| Compound | Case | Theory | Remark | Result |
|---|---|---|---|---|
| vacuum-separated HfO2 (010) slab containing 6 cation planes and constructed from the non-centrosymmetric orthorhombic structure (space group Pca2_1) | polar axis along c, 1 O per surface replaced by 2 F each, per 26 Å² cell | one-shot HSE06 on r²SCAN+rVV10 orbitals and geometries | not checked against measurements; the bare film is only metastable | energy change from the bare film (per O replaced by 2 F, taking up HF and giving off H2O, negative if favorable) -2.513 eV; change in ionisation energy from the bare film (from the bulk band edge, mean of both faces) 1.23 eV |
| a free-standing (001) film of 6 cation layers cut from polar orthorhombic (Pca21) Hf0.5Zr0.5O2 | polar axis c, Hf and Zr in alternate planes, with 1 × (O²⁻ added on the positive face and O²⁻ taken off on the negative face) per 26 Å² cell, faces named by its polarization as cut | PBEsol on r²SCAN+rVV10 geometries | not checked against measurements; the film left that phase as it relaxed, and what it became depends on the search; rough, as the bare film leaves this phase | energy change from the bare film (per pair of charges put on the faces, negative if favorable) 0.000 eV |
| a free-standing (001) film of 6 cation layers cut from tetragonal (P42/nmc) ZrO2 | indexed on a 3.6 × 3.6 × 5.2 Å cell, with 1 NH3 taken up on each face per 26 Å² cell | r²SCAN on r²SCAN+rVV10 geometries | not checked against measurements; the film left that phase as it relaxed, and what it became depends on the search; the bare film is only metastable | energy change from the bare film (per NH3 taken up, negative if favorable) -1.286 eV |